First-principles data

compound & symmetry & system & functional & remark & result & lab value \\
\hline
zinc-blende ZnSe & - & +3% uniaxial strain along [111], other dimensions held & PBEsol & - & theoretical band gap 1.0 eV & unstrained ZnSe (sphalerite, F-43m): band gap = 2.58 eV (at Γ) \\
CaGa2S2Te2 & C2 & - & r2SCAN & doubtful: a label or description may not fit the structure that was computed & avg. NN distance at the Ca site (4 neighbors) 3.004 Å & - \\